Calculated properties

At the r2SCAN+U+rVV10 level, K2AgMnBr6 (space group P21/c) shows a mean net atomic charge of K from Bader analysis of 0.86 e, a mean net atomic charge of Ag from Bader analysis of 0.63 e, a mean net atomic charge of Mn from Bader analysis of 1.38 e and a mean net atomic charge of Br from Bader analysis of -0.62 e. At the DFT (r2SCAN) level, NaB$_{15}$ (space group I2$_1$2$_1$2$_1$) shows a mean net atomic charge of Na from Bader analysis of 0.85 e and a mean net atomic charge of B from Bader analysis of -0.06 e. According to DFT (r2SCAN), Hf$_2$TiPd$_4$P$_4$ (space group Pm) has a mean net atomic charge of Hf from Bader analysis of 1.80 e, a mean net atomic charge of Ti from Bader analysis of 1.52 e, a mean net atomic charge of Pd from Bader analysis of -0.38 e and a mean net atomic charge of P from Bader analysis of -0.90 e. According to DFT (r2SCAN), double perovskite Ba$_2$LuReO$_6$ has a mean net atomic charge of Ba from Bader analysis of 1.58 e, a mean net atomic charge of Lu from Bader analysis of 2.15 e, a mean net atomic charge of Re from Bader analysis of 2.56 e and a mean net atomic charge of O from Bader analysis of -1.31 e. According to DFT (r2SCAN), YCoAl$_3$ (space group Pnma) has a mean net atomic charge of Y from Bader analysis of 1.52 e, a mean net atomic charge of Co from Bader analysis of -3.98 e and a mean net atomic charge of Al from Bader analysis of 0.82 e. According to DFT (r2SCAN), EuAuIn (space group Pnma) has a mean net atomic charge of Eu from Bader analysis of 1.32 e, a mean net atomic charge of Au from Bader analysis of -1.37 e and a mean net atomic charge of In from Bader analysis of 0.06 e. At the r2SCAN+rVV10 level, K$_2$MgTe$_2$ (space group Ibam) shows a mean net atomic charge of K from Bader analysis of 0.80 e, a mean net atomic charge of Mg from Bader analysis of 1.59 e and a mean net atomic charge of Te from Bader analysis of -1.60 e. According to DFT (r2SCAN), HfTcRhSn (space group F$\bar{4}$3m) has a mean net atomic charge of Hf from Bader analysis of 1.59 e, a mean net atomic charge of Tc from Bader analysis of -0.79 e, a mean net atomic charge of Rh from Bader analysis of -1.11 e and a mean net atomic charge of Sn from Bader analysis of 0.31 e. At the r2SCAN+rVV10 level, HgGaSCl (space group P3m1) shows a mean net atomic charge of Hg from Bader analysis of 0.03 e, a mean net atomic charge of Ga from Bader analysis of 1.39 e, a mean net atomic charge of S from Bader analysis of -0.87 e and a mean net atomic charge of Cl from Bader analysis of -0.55 e. At the DFT (r2SCAN) level, HfCu$_{12}$ (space group I4/mmm) shows a mean net atomic charge of Hf from Bader analysis of 1.77 e and a mean net atomic charge of Cu from Bader analysis of -0.15 e. At the DFT (r2SCAN) level, Ba4ScIr3O12 (space group R-3m) shows a mean net atomic charge of Ba from Bader analysis of 1.62 e, a mean net atomic charge of Sc from Bader analysis of 2.08 e, a mean net atomic charge of Ir from Bader analysis of 1.73 e and a mean net atomic charge of O from Bader analysis of -1.15 e. At the r2SCAN+U level, Ba2NiF6 (space group Cmce) shows a mean net atomic charge of Ba from Bader analysis of 1.73 e, a mean net atomic charge of Ni from Bader analysis of 1.48 e and a mean net atomic charge of F from Bader analysis of -0.82 e. At the r2SCAN+rVV10 level, KHf$_2$Te$_4$ (space group C2/m) shows a mean net atomic charge of K from Bader analysis of 0.80 e, a mean net atomic charge of Hf from Bader analysis of 1.76 e and a mean net atomic charge of Te from Bader analysis of -1.08 e. According to DFT (r2SCAN), Ag3Al4 (space group I4mm) has a mean net atomic charge of Ag from Bader analysis of -0.56 e and a mean net atomic charge of Al from Bader analysis of 0.42 e. At the DFT (r2SCAN) level, Y$_4$CPS$_2$ (space group P2/m) shows a mean net atomic charge of Y from Bader analysis of 1.84 e, a mean net atomic charge of C from Bader analysis of -2.32 e, a mean net atomic charge of P from Bader analysis of -1.96 e and a mean net atomic charge of S from Bader analysis of -1.53 e. At the r2SCAN+rVV10 level, ScTaS$_4$ (space group C2/m) shows a mean net atomic charge of Sc from Bader analysis of 1.84 e, a mean net atomic charge of Ta from Bader analysis of 2.23 e and a mean net atomic charge of S from Bader analysis of -1.02 e. At the r2SCAN+rVV10 level, C$_8$H$_{16}$N$_4$O$_5$ (space group P2$_1$) shows a mean net atomic charge of C from Bader analysis of 0.73 e, a mean net atomic charge of H from Bader analysis of 0.35 e, a mean net atomic charge of O from Bader analysis of -1.27 e and a mean net atomic charge of N from Bader analysis of -1.29 e. According to DFT (r2SCAN), Pb$_4$SiO$_4$Br$_4$ (space group P2$_1$/c) has a mean net atomic charge of Pb from Bader analysis of 1.35 e, a mean net atomic charge of Si from Bader analysis of 3.29 e, a mean net atomic charge of O from Bader analysis of -1.52 e and a mean net atomic charge of Br from Bader analysis of -0.66 e. According to DFT (r2SCAN), ScWRu$_2$ (space group P4/mmm) has a mean net atomic charge of Sc from Bader analysis of 1.50 e, a mean net atomic charge of W from Bader analysis of 0.69 e and a mean net atomic charge of Ru from Bader analysis of -1.10 e. According to DFT (r2SCAN), Cs$_2$LiLa(BO$_3$)$_2$ (space group Pbcm) has a mean net atomic charge of Cs from Bader analysis of 0.86 e, a mean net atomic charge of Li from Bader analysis of 0.90 e, a mean net atomic charge of La from Bader analysis of 2.20 e, a mean net atomic charge of B from Bader analysis of 2.38 e and a mean net atomic charge of O from Bader analysis of -1.59 e. According to DFT (r2SCAN), Ga$_8$Al (space group I4/mmm) has a mean net atomic charge of Ga from Bader analysis of -0.07 e and a mean net atomic charge of Al from Bader analysis of 0.52 e. According to DFT (r2SCAN), Sc$_4$HfP$_5$ (space group Immm) has a mean net atomic charge of Sc from Bader analysis of 1.69 e, a mean net atomic charge of Hf from Bader analysis of 1.91 e and a mean net atomic charge of P from Bader analysis of -1.74 e. At the DFT (r2SCAN) level, V8MoRu2 (space group C2/m) shows a mean net atomic charge of V from Bader analysis of 0.49 e, a mean net atomic charge of Mo from Bader analysis of -0.88 e and a mean net atomic charge of Ru from Bader analysis of -1.51 e. According to DFT (r2SCAN), SrMg$_9$Pd$_2$ (space group I4$_1$/amd) has a mean net atomic charge of Sr from Bader analysis of 1.31 e, a mean net atomic charge of Mg from Bader analysis of 0.88 e and a mean net atomic charge of Pd from Bader analysis of -4.62 e.